Computed values

Q: What does BEEF-vdW give for rhombohedral Al5NAs4 (R3m)?
A: The theoretical Eg is 0.00 eV.

Q: What does WC give for rhombohedral Ti3Cd2 (R-3m)?
A: The theoretical Eg is 0.00 eV.

Q: What does r²SCAN give for monoclinic SiSSe (C2/m)?
A: The theoretical Eg is 2.71 eV.

Q: What does SOGGA11 give for orthorhombic ScTlTe3 (Cmc2_1) (in the unit cell of ScInTe3) (remark: doubtful: the gap is so narrow that the bands may be crossed or inverted)?
A: The theoretical Eg is 0.05 eV.

Task: estimate the PBEsol result for CuPt-ordered In0.5Al0.5P (R3m) (uniaxially strained by +1% along [0001]).
Answer: theoretical Eg 1.21 eV
In the lab, In0.5Al0.5P (alloy, F-43m) shows a smallest direct gap of 2.61 eV (film, 6e+17 carriers per cm³, p-type cladding layer in laser structure, photoreflectance).

Task: estimate the mTASK result for SrAl2Te2Se2 (Pnc2).
Answer: theoretical Eg 3.63 eV

Q: What does HSE06 give for orthorhombic ordered W0.8Mo0.2 (Fmmm) (uniaxially strained by +1.6% along [010])?
A: The theoretical Eg is 0.00 eV.

Task: estimate the TM result for triclinic Be2Al2Si2P5N (P1).
Answer: theoretical Eg 1.05 eV

Task: estimate the r2SCAN+rVV10 result for HfZrMoCu (F-43m) (on the lattice of HfZrMoIr).
Answer: theoretical Eg 0.00 eV

Q: What does GW (G₀W₀@HSE06) give for NaAgCdGeSe4 (I-4) (+1% uniaxial strain along [100])?
A: The theoretical Eg is 2.22 eV.

Task: estimate the AM05 result for trigonal Pt2Ag (P-3m1).
Answer: theoretical Eg 0.00 eV

Task: estimate the HSE06 result for cubic ordered Ta3Se0.5S0.5 (Pm-3).
Answer: theoretical Eg 0.00 eV

Q: What does HSE06 give for rhombohedral YCrF6 (R-3) ((0001)-plane biaxial strain: -4.5%)?
A: The theoretical Eg is 5.80 eV.

Q: What does HSE06 give for tetragonal Sr2CoAuN (P4/mmm)?
A: The theoretical Eg is 0.00 eV.

Q: What does HISS give for rhombohedral ordered Ga0.8Al0.2P0.6Sb0.4 (R3m)?
A: The theoretical Eg is 0.67 eV.

Q: What does optB88-vdW give for orthorhombic LaAu2ZnGa (F222) (remark: doubtful: it relaxed to a cell whose proportions differ from the given one's by over 8%)?
A: The theoretical Eg is 0.00 eV.